| formula | case | method | remark | ΔG°(25 °C) [kJ/mol] |
|---|---|---|---|---|
| the aqueous conversion of [Cu(NH3)3(H2O)3]³⁺ (octahedral, singlet) to [Cu(NH3)3(H2O)3]³⁺ (octahedral, triplet) | - | ωB97M-V/SMD//B3LYP-D4 with 12 explicit outer waters and a learned potential's vibrations | not checked against measurements; unsure by about 10 kJ/mol | 14.0 |
| aqueous conversion of [Cu(H2O2)(O2)(H2O)4]⁺ (octahedral, triplet, ligand bound by 1 O and 1 OH, protonated at O and coordinated O) to [Cu(H2O2)(O2)(H2O)3]⁺ (square pyramidal, triplet, ligand bound by 1 O and 1 OH, protonated at O and coordinated O) | balanced by liquid water; ligand, in any protonation state: peroxide | ωB97M-V/SMD//B3LYP-D4 with no outer waters | not checked against measurements; a ligand is largely a radical, so the oxidation state is only formal | 6.5 |
| aqueous conversion of [FeI2(H2O)4]⁺ (octahedral, sextet) to [FeI2(H2O)3]⁺ (trigonal bipyramidal, sextet) | reaction balanced with liquid water | ωB97M-V/SMD//B3LYP-D4 with no outer waters | not checked against measurements | 17.9 |
| aqueous conversion of [Zn(C2H8N2)3]²⁺ (octahedral, singlet, ligand bound by 6 amine N) to [Zn(C2H8N2)3(H2O)]²⁺ (octahedral, singlet, ligand bound by 5 amine N) | balanced by liquid water; ligand, in any protonation state: ethylenediamine | r2SCAN-D4/SMD//B3LYP-D4 with no outer waters | not checked against measurements | 24.5 |
| aqueous conversion of [Hf(C2O4)2(OH)2(H2O)]²⁻ (pentagonal bipyramidal, singlet, ligand bound by 4 carboxyl O) to [Hf(C2O4)2(OH)2]²⁻ (octahedral, singlet, ligand bound by 4 carboxyl O) | balanced by liquid water; ligand, in any protonation state: oxalate | LC-ωPBE-D3(BJ)/SMD//B3LYP-D4 with no outer waters | not checked against measurements | -7.3 |
| aqueous conversion of [Hg(C3H4N2)2(H2O)2]²⁺ (distorted seesaw, singlet, ligand bound by 2 ring N, protonated at ring N ×2) to [Hg(C3H4N2)2]²⁺ (linear, singlet, ligand bound by 2 ring N, protonated at ring N ×2) | balanced by liquid water; ligand, in any protonation state: pyrazole | LC-ωPBE-D3(BJ)/SMD//B3LYP-D4 with no outer waters | not checked against measurements | 2.4 |
| the aqueous conversion of [Zr(C4H4O5)(H2O)5]²⁺ (distorted capped trigonal prismatic, singlet, ligand bound by 1 alcohol O and 1 carboxyl O, protonated at carboxyl O) to [Zr(C4H5O5)(OH)(H2O)4]²⁺ (pentagonal bipyramidal, singlet, ligand bound by 1 alcohol OH and 1 carboxyl O, protonated at carboxyl O and coordinated alcohol O) | balanced by liquid water; ligand, in any protonation state: L-malate | LC-ωPBE-D3(BJ)/SMD//B3LYP-D4 with no outer waters | not checked against measurements | 1.8 |
| aqueous conversion of [Sn(C3H2O4)2(H2O)2] (octahedral, singlet, ligand bound by 4 carboxyl O) to [Sn(C3H2O4)(C3H3O4)(OH)(H2O)2] (octahedral, singlet, ligand bound by 3 carboxyl O, protonated at carboxyl O) | balanced by liquid water; ligand, in any protonation state: malonate | ωB97M-V/SMD//B3LYP-D4 with no outer waters | not checked against measurements | 9.6 |